Simulation summary

tetragonal Zn2SiO4 (101) surface in #121, film thickness 8.1 Å by PBEsol -> surface energy σ 0.71 J/m²